MnRhO4 in P21 was studied in DFT-LDA, where its electronic density of states near the Fermi level (within about 0.4 eV) equals 0.557 states/eV per atom, its spin polarization near the Fermi level equals 31.05 % and its largest local magnetic moment (spin contribution) equals 2.546 Bohr magnetons.

Sr2Y4Au4ZnAgIn6 in Imm2 was studied in r²SCAN, where its electronic density of states near the Fermi level (within about 0.4 eV) equals 0.377 states/eV per atom.

Within r2SCAN+rVV10, Ge8SiC7 in P3m1 (+1.6% biaxial (0001) strain at constant perpendicular cell length) is found to have an electronic density of states near the Fermi level (within about 0.4 eV) of 0.224 states/eV per atom, a strain energy Es of 5.489 meV atom⁻¹ and a mean in-plane stress σ∥ (positive = tensile) of 4.204 GPa.

HfZr2Pd4Ge2Si2 in Immm was studied in HSE, where its electronic density of states near the Fermi level (within about 0.4 eV) equals 0.241 states/eV per atom.

Co5Al6 in Immm was studied in optB88-vdW, where its electronic density of states near the Fermi level (within about 0.4 eV) equals 0.456 states/eV per atom.

HfTiZr2O2 in P1 was studied in GGA-PBEsol, where its electronic density of states near the Fermi level (within about 0.4 eV) equals 0.407 states/eV per atom and its relative energy taking the Pm atomic ordering with 46% unlike-species pairs as zero equals -0.908 meV atom⁻¹.

NbNi6Ge6 in P6/mmm was studied in optB88-vdW, where its electronic density of states near the Fermi level (within about 0.4 eV) equals 0.669 states/eV per atom.

Cu10AlIn in P-62m (-1% equibiaxial strain in (0001)) was studied in rMS-RPBEl, where its electronic density of states near the Fermi level (within about 0.4 eV) equals 0.278 states/eV per atom.

Ga5AlN2As4 in Cm (uniaxially strained by +3% along [001]) was studied in r²SCAN, where its electronic density of states near the Fermi level (within about 0.4 eV) equals 0.026 states/eV per atom, its strain energy Es equals 7.306 meV atom⁻¹ and its uniaxial stress (tension positive) equals 4.133 GPa.

Within rev-vdW-DF2, Zr4S4Se3Te in P3m1 is found to have an electronic density of states near the Fermi level (within about 0.4 eV) of 0.220 states/eV per atom.

Within DFT-LDA, WReS2Te2 in Cm (at 4 gigapascals) is found to have an electronic density of states near the Fermi level (within about 0.4 eV) of 0.225 states/eV per atom.

Within r²SCAN, In2GaAs3 in C2/m (+1% equibiaxial strain in (001)) is found to have an electronic density of states near the Fermi level (within about 0.4 eV) of 0.313 states/eV per atom, a strain energy Es of 1.932 meV atom⁻¹ and a mean in-plane stress σ∥ (positive = tensile) of 1.455 GPa.

FeSi5 in I4/mcm (-1% biaxial strain in the (001) plane) was studied in GGA-PBEsol, where its electronic density of states near the Fermi level (within about 0.4 eV) equals 0.496 states/eV per atom, its strain energy Es equals 2.701 meV atom⁻¹ and its mean in-plane stress σ∥ (positive = tensile) equals -3.367 GPa.

Hf2Ga3Si in Fddd was studied in GGA-PBEsol, where its electronic density of states near the Fermi level (within about 0.4 eV) equals 0.657 states/eV per atom.

Within GGA-PBEsol, Ti3Nb2V2N7 in R3m (at 10 gigapascals) is found to have an electronic density of states near the Fermi level (within about 0.4 eV) of 0.543 states/eV per atom.

Hf5TaC6 in C2/m was studied in MVS, where its electronic density of states near the Fermi level (within about 0.4 eV) equals 0.137 states/eV per atom.

Within GGA-PBEsol, YFeCd5 in P4/mmm (+1.6% biaxial (110) strain at constant perpendicular cell length) (remark: not the ground state) is found to have an electronic density of states near the Fermi level (within about 0.4 eV) of 0.865 states/eV per atom, a largest local magnetic moment (spin contribution) of 2.615 Bohr magnetons, a strain energy Es of 5.257 meV atom⁻¹ and a mean in-plane stress σ∥ (positive = tensile) of 2.258 GPa.

Ga4Al2N3AsP2 in R3 (+2.4% biaxial strain in the (0001) plane) was studied in r2SCAN+rVV10, where its electronic density of states near the Fermi level (within about 0.4 eV) equals 0.064 states/eV per atom.

Y5HfN6 in C2/m (at 15 gigapascals) was studied in HSE, where its electronic density of states near the Fermi level (within about 0.4 eV) equals 0.102 states/eV per atom.

Within DFT-LDA, Co2AgS4 in Fd-3m is found to have an electronic density of states near the Fermi level (within about 0.4 eV) of 0.554 states/eV per atom.

ZrMnNi4Te6 in Pm was studied in rev-vdW-DF2, where its electronic density of states near the Fermi level (within about 0.4 eV) equals 0.779 states/eV per atom, its spin polarization near the Fermi level equals 16.55 % and its largest local magnetic moment (spin contribution) equals 2.870 Bohr magnetons.

YNbN2 in P63/mmc was studied in GGA-PBEsol, where its electronic density of states near the Fermi level (within about 0.4 eV) equals 0.036 states/eV per atom.

NbCo2Ag in Fm-3m was studied in LAK, where its electronic density of states near the Fermi level (within about 0.4 eV) equals 0.616 states/eV per atom.

IrPb in Cmcm was studied in HSE, where its electronic density of states near the Fermi level (within about 0.4 eV) equals 0.334 states/eV per atom, its modulus of rigidity (Hill average) equals 51.52 GPa, its Young's modulus (Voigt–Reuss–Hill average) equals 138.8 GPa, its isotropic Poisson ratio (VRH) equals 0.347, its longitudinal sound velocity vl (polycrystalline) equals 3.701 km/s and its vt (polycrystal) equals 1.792 km/s.